Computed values

We ran HSE06 ΔSCF on r2SCAN+rVV10 geometries on a C atom (bonded to H, O and 2 C) of intact adsorbed AlMe2(OiPr) on low-cristobalite SiO2(101) with surface fluorine at an areal density of 4.9 nm⁻² (adsorbed at a surface density of 0.61 × 10¹⁴ per cm²) (remark: its lab check passed, but had no case like this) and found that its C 1s BE (vs. E_vac of the adsorbate-free surface, one-point calibration to experiment) is 293.36 eV.
When a C atom (bonded to 3 H and Ga; C-Ga 1.98 Å) of intact adsorbed GaMe3 on (-111)-oriented monoclinic ZrO2 after surface hydroxylation (4.5 × 10¹⁴ OH/cm² in bridging sites) (adsorbed at a surface density of 0.75 × 10¹⁴ per cm²) is calculated with r2SCAN ΔSCF on r2SCAN+rVV10 geometries (remark: its lab check passed, but had no case like this; a bond of the surface opens), the C 1s BE (vs. E_vac of the adsorbate-free surface, one-point calibration to experiment) is 287.86 eV.